We ran DFT (PBEsol) on a single W adatom on Cu(100) with Mg in a quarter of its top layer (remark: the same calculation in r2SCAN+rVV10 missed its lab check on metal adatoms; the adatom is metastable, as it's lower once it enters or rearranges the surface; functionals disagree on its spin; the added element's arrangement is assumed) and found that its ΔE_ads from the free atom (negative = exothermic) is -3.951 eV.

We ran RPBE on a single Al atom adsorbed on Ti(0001) at a biaxial strain of −1.5% (remark: the same calculation in r2SCAN+rVV10 missed its lab check on metal adatoms) and found that its ΔE_ads from the free atom (negative = exothermic) is -3.293 eV.

We ran RPBE on a single Ti adatom on the Ag(100) surface (remark: the same calculation in r2SCAN+rVV10 missed its lab check on metal adatoms) and found that its ΔE_ads from the free atom (negative = exothermic) is -2.494 eV.

We ran r2SCAN+rVV10 on a single Mn adatom on the Pt(100) surface (remark: this method missed its lab check on metal adatoms) and found that its ΔE_ads from the free atom (negative = exothermic) is -5.043 eV.

When one Pt atom adsorbed on θ-TaN(0001) with NH occupying every site of the next N layer is calculated with rev-vdW-DF2 (remark: the same calculation in r2SCAN+rVV10 missed its lab check on metal adatoms; an idealized termination), the ΔE_ads from the free atom (negative = exothermic) is -1.983 eV.

When an isolated Mo adatom on Al(111) with 25% Si in the top layer is calculated with RPBE (remark: the same calculation in r2SCAN+rVV10 missed its lab check on metal adatoms; the adatom is metastable, as it's lower once it enters or rearranges the surface; the added element's arrangement is assumed), the ΔE_ads from the free atom (negative = exothermic) is -3.966 eV.

When one adsorbed P atom on the bare (100) surface of TaC is calculated with RPBE (remark: not checked against measurements), the ΔE_ads from the free atom (negative = exothermic) is -3.688 eV.